[DFT-PBE] NiAs-type ZrTe(11-20) slab, 7.5 Å thick layer: mean distance to the nearest neighbour = 2.833 Å, distance between the film's outermost nuclei = 6.195 Å, shortest distance between two atoms = 2.757 Å
[SevenNet-l3i5 (machine-learned potential)] BaPtP (space group P213), As substituting for P, 1 in 16: substitution energy = 0.18 eV